O6 Pb2 Sn1 Zr1 (space group P4/mmm)
functional: DD-PBE0
computed smallest direct gap: 3.525 eV
median energy of the optical transitions: 7.134 eV